DFT results

With HSE06, we obtain for La2Al2GeS8 [Cmc21] an electronic permittivity of 5.66, a refractive index of 2.38, a birefringence of 0.064, a reflectance below the gap of 0.166 and an electronic polarisability of 43.1 Å³ per formula unit.
In experiments on CaZnC2O6 (R-3), the refractive index is 1.75 (minrecordite, at 589 nm, in the basal plane). With r2SCAN, we obtain for minrecordite CaZnC2O6 an electronic permittivity of 2.90, an ionic permittivity of 6.40, a refractive index of 1.70, a birefringence of 0.200, a reflectance below the gap of 0.068 and an electronic polarisability of 9.93 Å³ per formula unit.